Simulation summary

Task: estimate the HSE06 result for TiNb$_{2}$CN$_{2}$ (P3m1).
Answer: magnetic moment 0.0 μB/atom

Task: estimate the r2SCAN result for KErS$_{2}$ (R$\bar{3}$m) (remark: not the ground state).
Answer: magnetic moment 0.8 μB/atom